Simulation summary

Sb₄Se₃ (space group No. 166)
functional: r2SCAN+rVV10
calculated band gap E_g: 0.00 eV